First-principles data

| Formula | Space group | Case | Method | Result |
|---|---|---|---|---|
| HfNbN2 | P-6 | on the lattice of HfWN2 | GGA-PBE | mean nearest-neighbour distance 2.108 Å; average distance from the Nb site to the atoms in its nearest-neighbour shell 2.136 Å |
| Al4 Ca1 Si4 Sr1 | P2/m, #10 | (001) plane strained biaxially by -3%, remaining dimensions unchanged | GGA-PBE | mean nearest-neighbour distance 2.576 Å; shortest Al nearest-neighbour distance 2.458 Å; maximum first-shell Al–neighbour separation r_max 2.583 Å |
| S4 V1 W1 | - | 2D sheet, +2.4% in-plane biaxial strain | GGA-PBEsol | mean nearest-neighbour distance 2.368 Å; thickness between the outermost atoms 2.991 Å; shortest W nearest-neighbour distance 2.392 Å; maximum first-shell W–neighbour separation r_max 2.405 Å |
| Nb1 S2 | - | 2D sheet | GGA-PBE | mean nearest-neighbour distance 2.483 Å; thickness between the outermost atoms 3.076 Å; unit cell dimension a 3.376 Å; ⟨d_NN⟩ (Nb site, 6-fold coordination) 2.483 Å |
| HfZrO4 | P21/c | +3.38% shear strain between [001] and [010] | DFT-LDA | mean nearest-neighbour distance 2.058 Å; shortest Hf nearest-neighbour distance 2.040 Å; maximum first-shell Hf–neighbour separation r_max 2.091 Å |
| S7 Se1 V1 W3 | P3m1, #156 | (0001) plane strained biaxially by +2.4%, remaining dimensions unchanged | PBE+D3(BJ) | mean nearest-neighbour distance 2.420 Å; shortest S nearest-neighbour distance 2.371 Å; maximum first-shell S–neighbour separation r_max 2.427 Å |
| C12 Cd1 Li1 | P6/mmm, #191 | - | GGA-PBE | mean nearest-neighbour distance 1.704 Å; unit cell dimension a 4.296 Å |
| ZrSnSi2O8 | Pm | on the lattice of ZrTiSi2O8 | GGA-PBEsol | mean nearest-neighbour distance 1.723 Å; ⟨d_NN⟩ (Sn site, 4-fold coordination) 1.927 Å |
| Ge3 N8 Si1 Sn2 | Pm, #6 | (001) plane strained biaxially by +2%, remaining dimensions unchanged | GGA-PBE | mean nearest-neighbour distance 1.867 Å; shortest Sn nearest-neighbour distance 2.008 Å; maximum first-shell Sn–neighbour separation r_max 2.124 Å |
| Hf1 N1 W1 | Cm, #8 | under +2.25% shear between [100] and [001] | GGA-PBE | mean nearest-neighbour distance 2.131 Å; shortest W nearest-neighbour distance 2.092 Å; maximum first-shell W–neighbour separation r_max 2.213 Å |
| C4 Si3 Ta1 | P3m1, #156 | uniaxial [0001] strain of +1.6%, laterally clamped | GGA-PBE | mean nearest-neighbour distance 1.938 Å; shortest Ta nearest-neighbour distance 2.055 Å; maximum first-shell Ta–neighbour separation r_max 2.202 Å |
| Mo1 Re2 Ti1 | Fm-3m, #225 | in the TiMoMn2 lattice | GGA-PBE | mean nearest-neighbour distance 2.576 Å; ⟨d_NN⟩ (Re site, 8-fold coordination) 2.576 Å |